formula	symmetry	system	functional	remark	result
hexagonal As2CaO6	P63/mcm, #193	-	r²SCAN	-	cell volume per atom 11.5 Å^3/atom
trigonal Au3KSi2SnTe6	P312, #149	(21-30) surface plane	r²SCAN+rVV10	-	surface energy σ 0.32 J m-2
tetragonal Al2InSb3	P-4m2, #115	carriers: holes	PBEsol, with HSE06's band energies	-	hole mobility μh along the most favorable axis, calculated with full matrix elements 700 cm2/V·s; basal-plane hole mobility (tetragonal, trigonal or hexagonal crystal) 700 cm2/V·s; mobility of holes in the c direction for tetragonal, trigonal or hexagonal symmetry 450 cm2/V·s; hole weighted mobility μw (mobility × DOS mass^(3/2)) 110 cm2/V·s; momentum relaxation time τm for holes 140 fs; magnitude of the Seebeck coefficient at a hole concentration of 10¹⁸ cm⁻³ in that model 320 μV/K
monoclinic CrF2	P21/c, #14	temperature: 300	Boltzmann equation in PET-OMat, on a structure that the potential relaxed and DFT didn't	-	MLIP-BTE average phonon linewidth normalized by frequency at 300 K 3.11 %; ratio of coherences' conductivity κC to total lattice thermal conductivity at 300 K (Boltzmann equation, machine-learned force field) 5.25 %; Γ_4ph/Γ_total of heat-carrying modes (300 K, BTE, ML potential) 11.9 %; Λ50 at 300 K (phonon BTE, MLIP) 9.2 nm
tetragonal CuN2P	I-42d, #122	-	r²SCAN	-	calculated smallest valence-to-conduction band separation at the same k-point 2.37 eV
cubic AlGeNi	F-43m, #216	-	r²SCAN	-	density 6.02 g/cm3; decomposition energy ΔEd (compound minus competing phases) 27 meV atom⁻¹; cohesive energy per atom 4.46 eV per atom; DOS at EF 0.33 per eV per atom
TiNb2As2Te2	P-3m1	-	r²SCAN+rVV10	the magnetic order is undecided	net magnetic moment μ 0.12 Bohr magnetons per atom
orthorhombic ordered Hg0.5Cd0.5As2	C2221, #20	-	r²SCAN+rVV10	-	density 6.78 g/cm3; decomposition energy ΔEd (compound minus competing phases) 20 meV atom⁻¹; cohesive energy per atom 2.43 eV per atom
tetragonal AgCdLiSe4Sn	I-4, #82	temperature: 300	Boltzmann equation in PET-MAD, on a structure that the potential relaxed and DFT didn't	-	orientationally averaged κph at T = 300 K from the BTE with MLIP force constants 1.34 W/(m·K); BTE-calculated κ_latt in the direction of easiest heat flow at 300 K (ML interatomic potential) 1.39 W/(m·K); smallest eigenvalue of κ_lat (ML potential, phonon BTE, T = 300 K) 1.24 W/(m·K); ratio of largest to smallest principal lattice thermal conductivity at 300 K from the phonon Boltzmann equation with a machine-learnt potential 1.13; isotopically pure mean κL at 300 K (MLIP, BTE) 1.35 W/(m·K); MLIP-BTE average phonon linewidth normalized by frequency at 300 K 2.79 %
rhombohedral Ru3Ta5	R-3m, #166	-	r²SCAN	-	calculated band-gap energy 0.00 eV
triclinic Be6Ge2O12Ti	P-1, #2	-	HSE	-	calculated band-gap energy 5.93 eV
tetragonal Bi3O2Sr7	I4/mmm, #139	(001) surface plane	r²SCAN+rVV10	-	surface energy σ 0.46 J m-2
monoclinic B2O47Si18Zn8	C2, #5	(401) surface plane	r²SCAN	-	surface energy σ 1.00 J m-2
hexagonal BGaTi2	P63/mmc, #194	-	GGA-PBEsol	-	cell volume per atom 14.4 Å^3/atom
KWMo2Te3	P21/m	-	r²SCAN	-	electrical resistivity at 300 K 251.0 μΩ-cm
orthorhombic GaGeN3Zn	C2221, #20	-	r²SCAN	-	enthalpy of formation -0.41 eV per atom